Q: What does LAK on r2SCAN geometries give for B-doped InSb (F-43m, 4.5×10²⁰ cm⁻³, 3.12% of In sites substituted) (neutral dopants in a periodic supercell, lattice constants fixed at the undoped r2SCAN+rVV10 values, without SOC) (remark: the same calculation in HSE06 missed its lab check)?
A: The theoretical change in the gap between the host-like VBM and CBM on doping is -0.173 eV.

Task: estimate the rev-vdW-DF2//r2SCAN+rVV10 result for the etch reaction CuBr(s) + CO(g) → CuBr(CO)(g) of CuBr bulk phase (F-43m) (remark: only r2SCAN+rVV10 has a lab check's verdict).
Answer: overall reaction energy per removed atom 0.15 eV

Task: estimate the r2SCAN on r2SCAN+rVV10 geometries result for an N atom (in H3N2; bonded to H and N, and to Ga of the surface; accepting an H bond from N) of the adsorbed product of the step NH2* + N2H4 → NHNH2* + NH3 on GaN(10-10), with one NH2 on each top Ga and one H on each top N (coverage 1.01 per nm²) (remark: the product may have lower forms).
Answer: N Bader charge (ground state) -0.93 e, q<sub>Bader</sub>(N) with the core hole (hole charge included) -0.88 e and ΔN<sub>Bader</sub> of the adsorbate (core-hole state minus ground state, overestimates charge transfer) 0.33

Q: What does r2SCAN+rVV10 give for the band of the Si-O stretch of OH bonded to Si (mixed with the bend of OH bonded to Si; motion of the slab's own bonds; 8 modes per cell) at the reacting site before the step O-H* + SiPh(OMe)3 → O-SiPh(OMe)2* + MeOH on α-cristobalite SiO2(101) with 4.9 single silanols per nm² (1.6 nm² cell)?
A: The average length of the bonds undergoing the stretching vibration is 1.630 angstrom, the bond-projected interatomic force constant in Cartesian coordinates is 26.4 eV/Å² and the proportion of the band due to the named motion is 52 %.

Q: What does rev-vdW-DF2 give for an ordered monolayer of the phosphonic acid C7H9O3P (R-PO(OH)2 → RPO3H* + H*, R = benzyl, H* on a surface anion) on clean AlN(10-10) surface (molecular coverage 4.32 nm⁻², 2 per periodic cell) (remark: protons moved, so the layer isn't quite the equation's product; the molecules pull a cation off the surface, and may etch it)?
A: The average number of bonds to the surface is 2.5 per molecule and the bond length ⟨r(O_mol–Al_surf)⟩ is 1.77 angstrom.

Task: estimate the HSE06 hybrid DFT result for As_Se defect in a free-standing GaSe monolayer (remark: not checked against measurements).
Answer: charge-neutral formation energy, solid As and solid Se references 1.85 eV

Task: estimate the RPBE on rescaled r2SCAN geometries result for an unsupported 1.26-nm-thick nanosheet with (100) faces, made of AlCu<sub>3</sub> (#59) (a shorter than b, 6 atomic layers).
Answer: Fermi-level DOS per atom 0.380 states/(eV atom)

Task: estimate the LAK on r2SCAN geometries result for an O atom (bonded to 2 Ga and 1 Zn; 3.15 Å from the defect) at an O vacancy (charge 0; the missing O was bonded to 2 Ga and 1 Zn; nearest metals Ga at 1.5 Å, Ga at 1.7 Å, Zn at 2.5 Å, Ga at 3.5 Å and Ga at 3.8 Å) in amorphous gallium zinc oxide with an atomic Ga:Zn ratio of 1:1 (remark: such values missed their lab check; a learned potential made the glass).
Answer: ¹⁷O quadrupole coupling constant (C_Q) 5.93 MHz

Task: estimate the HSE06 ΔSCF on r2SCAN+rVV10 geometries result for an O atom (bonded to C, and to 2 Zn of the surface) of intact adsorbed hexafluoroacetylacetone (enol) on hydroxylated wurtzite ZnO(0001), with 5.6 bridging OH per nm² (coverage 0.92 per nm²) (remark: its lab check passed, but had no case like this; the slab has an unscreened polarization field; the slab's own field lowers the top's lines by roughly 0.2 eV against the substrate's; a bond of the surface opens).
Answer: O 1s core-level binding energy (CLBE, from the surface's pre-adsorption vacuum level, aligned to one measured peak) 534.39 eV and O 1s binding energy shift relative to the substrate peak 1.28 eV

Q: What does harmonic transition-state theory on RPBE//rev-vdW-DF2 give for Al(acac)(CH<sub>3</sub>)* = Al(CH<sub>3</sub>)* + acac* over Ru(10-11) (acac: acetylacetonate) (remark: the barrier may be too low, as DFT didn't follow the whole path)?
A: The log10 of the rate constant of the forward reaction in s⁻¹ at 200 °C is 2.8, the log10 of the rate constant of the forward reaction in s⁻¹ at 300 °C is 4.7, the log10 of the rate constant of the forward reaction in s⁻¹ at 400 °C is 6.1 and the log10 of the site-normalized backward rate constant in s⁻¹ at unit coverages, 300 °C is 7.2.

Q: What does PBEsol on HSE06 geometries give for an Ag substitutional on Ge in rutile GeO<sub>2</sub> (charge -1, spin 1, about D2h symmetry, nucleus: O with 3 Ge at 1.87 to 1.90 Å, 4.46 Å from the atom with the most spin, mean of 8 alike)?
A: The ¹⁷O Fermi contact term is -1.22 MHz, the ¹⁷O anisotropic hfi parameter (A∥ − a)/2 is -0.97 MHz, the ¹⁷O C<sub>Q</sub> is 7.82 MHz and the net unpaired spin inside the atomic Voronoi polyhedron is 0.010 electrons.

Task: estimate the optB88-vdW//rev-vdW-DF2 result for the decomposition of surface-bound IrF<sub>6</sub> to surface-bound IrF<sub>5</sub> and F on Ir(211) with 7.3 coadsorbed CO per nm² (surface cell area 1.09 nm²) (remark: the same calculation in rev-vdW-DF2 missed its lab check on clean surfaces' barriers; the layer has a lower arrangement that the search missed; the barrier may be too high, as the path starts above the reactants' lowest state; the layer rearranges into a higher form than its reference, and a lower one may exist; any barrier to entering the layer is left out).
Answer: E<sub>TS</sub> relative to the gas-phase reactant -2.15 eV